First-principles data

formula & case & theory & remark & electronic energy of the singlet relative to the triplet [eV] \\
\hline
gaseous MoCl(CO)2⁺ & triplet, cation of: dicarbonylchloromolybdenum & B2GP-PLYP-D3(BJ)//ωB97X-D3(BJ) & the singlet is spin-contaminated, so the true gap is probably about twice this; a ground state's spin is unsure & 0.27 \\
gaseous Ru(allyl)I & name: (allyl)iodoruthenium & ωB97M-V//ωB97X-D3(BJ) & the singlet is spin-contaminated, so the true gap is probably about twice this & 0.34 \\
gaseous TaCl(OEt)⁻ & triplet, anion of: chloro(ethoxo)tantalum & B2GP-PLYP-D3(BJ)//ωB97X-D3(BJ) & the singlet is spin-contaminated, so the true gap is probably about twice this; a ground state's spin is unsure & 0.21 \\
gaseous Nb(NtBu)H2⁻ & triplet, anion of: (tert-butylimido)dihydridoniobium & r2SCAN-D4//ωB97X-D3(BJ) & the singlet is spin-contaminated, so the true gap is probably about twice this & 0.12 \\
gaseous WCl2(OH)⁺ & triplet, cation of: dichloro(hydroxo)tungsten & r2SCAN-D4//ωB97X-D3(BJ) & the singlet is spin-contaminated, so the true gap may differ much; a ground state's spin is unsure & 0.04 \\
gaseous RuOCl3⁺ & triplet, cation of: trichlorooxoruthenium & ωB97M-V//ωB97X-D3(BJ) & the singlet is spin-contaminated, so the true gap is probably about twice this & 0.21 \\
gaseous TiI⁺ & triplet, cation of: titanium monoiodide & PBE0-D3(BJ)//ωB97X-D3(BJ) & the singlet is spin-contaminated, so the true gap is probably about twice this & 0.45 \\
gaseous Rh(NH2)2⁻ & triplet, anion of: diamidorhodium & B2GP-PLYP-D3(BJ)//ωB97X-D3(BJ) & the singlet is spin-contaminated, so the true gap may differ much; a ground state's spin is unsure & 0.08 \\